Computed values

amorphous Ga2O3, Ga atom (with a share of the trapped electrons; neighbours O at 1.85, 1.93 and 1.99 Å; nearest metal Ga at 2.47 Å; 1.46 Å from the defect) at an O vacancy with one H 2.4 Å away (charge -1; as H on metal; the missing O was bonded to 4 Ga; the metals nearest to the vacant site are Ga at 1.2 Å, Ga at 1.5 Å, Ga at 3.2 Å, Ga at 3.4 Å and Ga at 3.4 Å) by HSE06 ΔSCF on r2SCAN geometries (remark: not checked against measurements; a learned potential made the glass; metals trap two of the electrons; without the cell's charged background, about 0.2 eV higher per unit of positive charge) => Ga 2p XPS binding energy shift vs. the mean over Ga atoms in the defect-free film -0.13 eV
a Ge dangling bond (backed by two Ge and one O) with B in place of the Ge near the interface of HfO2 on Ge(001), 0.3 Å into the Ge from interface 2, the lower (001) face of Ge against HfO2 by HSE06 (remark: one site in one model; shallow levels aren't counted) => stable charge state throughout the Ge band gap 0.00 e
β-Si3N4 (0001) facet functionalized with NH2 at 6.0/nm² and NH at 6.0/nm², O atom (in C2CoNO3; bonded to N) of the adsorbed product of the step Co(CO)3(NO) → Co(CO)2(NO)* + CO, coverage = 0.67/nm2 by r2SCAN on r2SCAN+rVV10 geometries (remark: the product may have lower forms) => net Bader charge of the oxygen atom in the ground state -0.53 e
4H-SiC (P63mc), B on Si's site next to Sc on Si's site, 4H polytype, charge -1, spin 1/2, on the hexagonal site of Si and the quasi-cubic site of Si, about Cs symmetry, nucleus: C with 1 B at 1.82 Å, 3 Si at 1.92 to 1.93 Å and 1 Sc at 2.81 Å, 2.97 Å from the atom with the most spin by r2SCAN on HSE06 geometries => N↑ − N↓ in the atom's Voronoi cell 0.052 electrons
monoclinic HfO2, complex formed by a F substitutional on O and a Sn substitutional on Hf, charge 0, spin 1/2, on the O site with 3 Hf at a mean 2.08 Å, about C1 symmetry, nucleus: F with 2 Hf at 2.08 to 2.21 Å and 1 Sn at 2.34 Å, part of the defect, 2.34 Å from the atom with the most spin by r2SCAN on HSE06 geometries (remark: this charge is never the stable one; in a test radical the isotropic part was over 25% off the all-electron value) => a_iso(¹⁹F) 522 MHz, ¹⁹F dipolar hyperfine coupling T (A∥ = A_iso + 2T) 56.3 MHz
2H-stacked MoS2 (P63/mmc) in which antimony substitutes for 2.08% of the sulfur atoms (impurity density 7.7×10²⁰ cm⁻³), layered bulk crystal, periodically repeated neutral dopants, lattice parameters fixed at the undoped r2SCAN+rVV10 values by r2SCAN+rVV10 (remark: not checked against measurements) => average linear lattice strain if the cell were allowed to relax 0.166 %, relative c-axis expansion expected on cell optimization -0.129 %, linear strain transverse to c on releasing the cell constraint 0.314 %, linear lattice strain per unit dopant concentration 2.16 Å^3, calculated band gap change due to dopant-induced lattice strain alone -0.012 eV
baddeleyite (ZrO2), C substitutional on O, 4-fold Zr-coordinated O site, mean distance 2.21 Å, total magnetic moment 1 μB for q = -1 and 0 μB for q = -2 by r2SCAN (remark: one charge is never the lowest (negative U); the host also self-traps holes; such barriers missed their lab check, and real ones can be far lower) => non-radiative hole-capture barrier by Marcus theory, starting from charge state -2 0.45 eV
alpha-quartz SiO2 (P3221), N on O's site next to interstitial F, net spin 1 μB at charge -1 and 0 μB at charge -2 by HSE06 (remark: it has rearranged away from the named sites; the pair isn't bound at some charges; one vibration describes it poorly; such barriers missed their lab check, and real ones can be far lower) => classical activation energy for electron capture at charge -1, from the CC diagram 0.20 eV, electron capture barrier from Marcus theory (initial charge state -1) 0.13 eV
hexagonal GaN, complex formed by an Al substitutional on Ga and a N monovacancy, total spin moment of 0 μB in the +3 charge state and 1 μB in the +2 charge state by HISS (remark: one charge is never the lowest (negative U); the pair isn't bound at some charges; from an extrapolated curve; such barriers missed their lab check, and real ones can be far lower) => classical activation energy for electron capture at charge +3, from the CC diagram 1.16 eV
clean AlSb(110), reaction PH2C(CH3)3(g) → PHC(CH3)3* + H* (dissociative adsorption; PHC(CH3)3 goes to the Al atom and H to the Sb atom) at two bonded surface atoms (bare Al and bare Sb), 1.61 nm² cell by transition-state theory on rev-vdW-DF2//r2SCAN+rVV10 (remark: r2SCAN+rVV10 missed its lab check on barriers) => log₁₀ of the first-order rate constant for reaction from the adsorbed state, in s⁻¹, at 400 °C 2.7, log₁₀ of the first-order rate constant for reaction from the adsorbed state, in s⁻¹, at 550 °C 4.6, log₁₀ of the first-order rate constant for reaction from the adsorbed state, in s⁻¹, at 700 °C 5.9
diffusion of the pair of substitutional Ta and a vacancy on Al sites along the Σ5 (210)[001] symmetric tilt grain boundary in L12 Al3Sc by PBEsol (remark: not checked against measurements) => segregation energy relative to the same defect in bulk Al3Sc (negative = favourable) -1.24 eV
wurtzite AlN, complex formed by a Sc substitutional on Al and a N monovacancy, charge -2, spin 1/2, about C1 symmetry, nucleus: Al with 3 N at 1.95 to 1.97 Å, 2.81 Å from the atom with the most spin by r2SCAN on HSE06 geometries => ²⁷Al quadrupolar coupling constant -8.02 MHz, N↑ − N↓ in the atom's Voronoi cell 0.129 electrons
ordered AlSb0.5As0.5 (P-4m2, #115), Te substitutional on Sb, atomically ordered alloy by DD-RSH-CAM + a hydrogenic model with r2SCAN's band mass (remark: spin-orbit coupling matters here, and is left out; this method missed its lab check) => (0/+1) charge transition level above the VBM 1.40 eV, (0/+1) charge transition level below the CBM 0.02 eV
a-GaZnO (Ga:Zn = 2:1), Ga atom (bonded to 4 O; 3.97 Å from the defect) at interstitial H (charge -1; as a hydroxyl; nearest metals Ga at 2.4 Å, Zn at 2.5 Å, Zn at 3.1 Å, Ga at 3.1 Å and Zn at 3.2 Å) by LAK on r2SCAN geometries (remark: such values missed their lab check; a learned potential made the glass; it may ionize in a larger cell; metals trap two of the electrons) => ⁷¹Ga C_Q 20.7 MHz
gaseous SiMe2(iBu), name: isobutyldimethylsilicon by G0W0@ωB97X-D3(BJ)//ωB97X-D3(BJ) (remark: not checked against measurements) => binding energy of the occupied level numbered 13 from the HOMO, degenerate sets counted once 15.1 eV, binding energy of the occupied level numbered 14 from the HOMO, degenerate sets counted once 15.5 eV, binding energy of the occupied level numbered 15 from the HOMO, degenerate sets counted once 16.0 eV, binding energy of the occupied level numbered 16 from the HOMO, degenerate sets counted once 18.7 eV, binding energy of the occupied level numbered 17 from the HOMO, degenerate sets counted once 21.9 eV, binding energy of the occupied level numbered 18 from the HOMO, degenerate sets counted once 22.2 eV
Tl-doped GaAs (F-43m, 6.9×10²⁰ cm⁻³, 3.12% of Ga sites substituted), neutral dopants on a regular lattice, r2SCAN cell of the dopant-free crystal, SOC off by TASK on r2SCAN geometries (remark: not checked against measurements) => calculated band gap E_g of the undoped host 1.550 eV, calculated bandgap from the top of the filled bands to the bottom of the empty bands in the doped cell, on the sampled k-mesh 1.485 eV